DFT results

DFT (PBEsol) run on hexagonal AlMo4GeC2 (P-6m2), biaxially strained by -1.2% in the (10-10) plane finished: density of states within about 0.2 eV of the Fermi energy = 0.546 states/eV per atom, energy difference ΔE with respect to the unstrained lattice = 4.692 meV per atom, mean in-plane stress σ∥ (positive = tensile) = -4.915 GPa